Compound & Space group & System & Theory & Result \\
\hline
F7 K1 Tl2 & Cmmm & - & DFT-r2SCAN & crystallographic density D$_{x}$ 5.85 g/cm3 \\
C8H4F6N4Zn & P64 & - & r²SCAN+rVV10 & elastic stiffness C11 18.1 GPa; elastic stiffness C12 13.5 GPa; elastic stiffness C13 25.8 GPa; elastic stiffness C33 66.8 GPa; elastic stiffness C44 6.2 GPa \\
HoNiP & P63/mmc & - & DFT-r2SCAN & real part ε$_{1}$ of the complex permittivity for 633 nm light -1.8; imaginary part of the dielectric function at 633 nm 14 \\
K3Mo2O6F3 & P63/mmc & - & r²SCAN shifted to the HSE06 gap & n$_{o}$(589 nm) 1.88; refractive index n$_{c}$ at 589 nm 1.63 \\
Ca2 Ge4 Ir1 Pt1 & Amm2 & - & DFT-r2SCAN & DOS at the Fermi level (SOC included) 0.36 per eV per atom \\
Co1 Zn4 Zr1 & Pmma & - & DFT-r2SCAN & bulk modulus B 116 GPa \\
Br6 Ca1 Cs4 & R$\bar{3}$c & - & r²SCAN+rVV10 shifted to the HSE06 gap & optical absorption edge at 1 μm⁻¹ (direct transitions only) 5.58 eV; computed absorption onset energy minus bandgap 0.03 eV; optical absorption edge at 10 μm⁻¹ (direct transitions only) 6.32 eV; direct optical absorption coefficient α at λ = 589 nm 0.00 per μm; ideal PCE at 0.5 μm absorber thickness (direct transitions only) 0.0 % \\
Sr2La2MgRu3O12 & P21/c & 99Ru Mössbauer spectrum & DFT-r2SCAN & site-averaged isomer shift δ$_{IS}$ (rel. to Ru metal) -0.32 mm/s \\
Y2Pd9In & P4/mmm & - & DFT-r2SCAN & CIELAB lightness L* 78; CIELAB a* (+ red, − green) -1; colour coordinate b* -2; chroma C* 3 \\
Ga1 Mg1 O4 Tl1 & R3m & - & DFT-r2SCAN & density of states effective mass for electrons 0.25 m₀; effective density of states at the conduction band edge at 300 K 3.1e+18 per cm³; CB1–CB2 separation 3.19 eV; hole eff. mass 3.4 m₀; valence-band density-of-states effective mass 11 m₀; valence-band effective DOS at 300 K 8.6e+20 per cm³ \\
ordered Sr$_{0.5}$Ca$_{0.5}$Bi$_{3}$ & P4/mmm & - & r²SCAN+rVV10 & shortest Bi–Bi bond length 3.48 Å; Ca–Bi nearest-neighbor distance 3.48 Å; Sr–Bi nearest-neighbor distance 3.53 Å \\
B6 Co20 Mn3 & Fm$\bar{3}$m & - & DFT-r2SCAN & occupation n_3d per Mn atom 5.7; E$_{F}$-referenced center of mass of the occupied Mn 3d partial DOS -2.26 eV; occupation n_3d per Co atom 7.8; E$_{F}$-referenced center of mass of the occupied Co 3d partial DOS -2.50 eV; occupation n_2p per B atom 2.9; E$_{F}$-referenced center of mass of the occupied B 2p partial DOS -4.70 eV \\
K2OsNCl5 & Pnma & - & DFT-r2SCAN & elastic stiffness C44 11.2 GPa; elastic stiffness C55 6.5 GPa; elastic stiffness C66 10.3 GPa \\
Ge2 Sc5 Te2 & Cmce & - & DFT-r2SCAN & occupation n_3d per Sc atom 2.0; E$_{F}$-referenced center of mass of the occupied Sc 3d partial DOS -2.13 eV; occupation n_4s per Ge atom 1.4; E$_{F}$-referenced center of mass of the occupied Ge 4s partial DOS -8.99 eV; occupation n_4p per Ge atom 3.3; E$_{F}$-referenced center of mass of the occupied Ge 4p partial DOS -2.77 eV \\
Ga1 In1 Sc1 Zr1 & P4mm & - & DFT-r2SCAN & site-resolved magnetic moment (Sc) 0.34 μB; site-resolved magnetic moment (Zr) 0.06 μB \\
C$_{18}$H$_{18}$Br$_{2}$N$_{2}$O$_{2}$ & P$\bar{1}$ & - & r²SCAN+rVV10 shifted to the HSE06 gap & optical absorption edge at 1 μm⁻¹ (direct transitions only) 4.44 eV; computed absorption onset energy minus bandgap 0.02 eV; optical absorption edge at 10 μm⁻¹ (direct transitions only) 4.62 eV; direct optical absorption coefficient α at λ = 589 nm 0.00 per μm; ideal PCE at 0.5 μm absorber thickness (direct transitions only) 0.0 % \\